Calculations on the C$_{O}$–V$_{O}$ pair in alpha-aluminium oxide (charge -1, spin 1/2, about C1 symmetry, nucleus: C with 4 Al at 1.85 to 1.91 Å, part of the defect, 4.03 Å from the atom with the most spin) with HSE06 hybrid DFT yield a ¹³C isotropic hyperfine parameter a$_{iso}$ of 46.4 MHz, an axial component b of the carbon-13 hyperfine tensor (A∥ = a + 2b) of 18.8 MHz, a Voronoi spin population of the atom of 0.192 electrons, a s contribution to the site's PAW-sphere spin magnetisation of 0.010 electrons and a local p-channel spin population (PAW-sphere projection) of 0.107 electrons.
Calculations on the point defect V$_{C}$ in carbon in Fd$\bar{3}$m (charge -2, spin 1, about C3v symmetry, nucleus: C with 4 C at 1.53 to 1.55 Å, 2.44 Å from the atom with the most spin, mean of 3 alike) with PBEsol on HSE06 geometries (remark: not a gapped ground state in this method) yield a ¹³C isotropic hyperfine parameter a$_{iso}$ of 12.3 MHz, an axial component b of the carbon-13 hyperfine tensor (A∥ = a + 2b) of 1.58 MHz and a Voronoi spin population of the atom of 0.025 electrons.
Calculations on the V$_{Si}$–H$_{i}$ pair in 4H-carborundum in P6$_{3}$mc (4H polytype, charge -2, spin 1/2, on the quasi-cubic site of Si, about C1 symmetry, nucleus: C with 4 Si at 1.87 to 1.90 Å, 2.91 Å from the atom with the most spin) with PBEsol on HSE06 geometries yield a ¹³C isotropic hyperfine parameter a$_{iso}$ of 11.9 MHz, an axial component b of the carbon-13 hyperfine tensor (A∥ = a + 2b) of 4.26 MHz and a Voronoi spin population of the atom of 0.039 electrons.
With PBEsol on HSE06 geometries, we obtain for the C$_{N}$–V$_{O}$ pair in sinoite (disilicon dinitride oxide) (charge +2, spin 1/2, about C1 symmetry, nucleus: C with 3 Si at 1.80 to 1.81 Å, part of the defect and with the most spin) a ¹³C isotropic hyperfine parameter a$_{iso}$ of 48.3 MHz, an axial component b of the carbon-13 hyperfine tensor (A∥ = a + 2b) of 61.5 MHz and a Voronoi spin population of the atom of 0.733 electrons.
With DD-PBE0 on HSE06 geometries, we obtain for the C$_{i}$–N$_{i}$ pair in elemental silicon (charge 0, spin 1/2, about Cs symmetry, nucleus: C with 3 Si at 1.79 to 1.84 Å, part of the defect and with the most spin) a ¹³C isotropic hyperfine parameter a$_{iso}$ of 37.9 MHz, an axial component b of the carbon-13 hyperfine tensor (A∥ = a + 2b) of 43.2 MHz and a Voronoi spin population of the atom of 0.490 electrons.
Calculations on the C$_{O}$–N$_{O}$ pair in baddeleyite-type hafnium dioxide (charge +2, spin 1/2, on the O site with 3 Hf at a mean 2.08 Å and the O site with 3 Hf at a mean 2.08 Å, about C1 symmetry, nucleus: C with 1 N at 1.24 Å and 2 Hf at 2.27 to 2.38 Å, part of the defect and with the most spin) with PBEsol on HSE06 geometries yield a ¹³C isotropic hyperfine parameter a$_{iso}$ of 22.4 MHz, an axial component b of the carbon-13 hyperfine tensor (A∥ = a + 2b) of 35.9 MHz and a Voronoi spin population of the atom of 0.380 electrons.
With HSE06 hybrid DFT, we obtain for C on Si's site next to interstitial H in beta-Si3N4 in P63/m (charge 0, spin 1/2, about Cs symmetry, nucleus: C with 3 N at 1.44 to 1.47 Å, part of the defect and with the most spin) (remark: this charge is never the stable one) a ¹³C isotropic hyperfine parameter a$_{iso}$ of 245 MHz, an axial component b of the carbon-13 hyperfine tensor (A∥ = a + 2b) of 70.8 MHz, a Voronoi spin population of the atom of 0.615 electrons, a s contribution to the site's PAW-sphere spin magnetisation of 0.045 electrons and a local p-channel spin population (PAW-sphere projection) of 0.364 electrons.
With HSE06 hybrid DFT, we obtain for the C$_{O}$–H$_{i}$ pair in β-gallia (charge 0, spin 1/2, on the O site with 3 Ga at a mean 1.91 Å, about Cs symmetry, nucleus: C with 1 H at 1.08 Å and 3 Ga at 1.91 to 2.09 Å, part of the defect and with the most spin) (remark: this charge is never the stable one) a ¹³C isotropic hyperfine parameter a$_{iso}$ of 39.6 MHz, an axial component b of the carbon-13 hyperfine tensor (A∥ = a + 2b) of 60.8 MHz, a Voronoi spin population of the atom of 0.618 electrons, a s contribution to the site's PAW-sphere spin magnetisation of 0.017 electrons and a local p-channel spin population (PAW-sphere projection) of 0.339 electrons.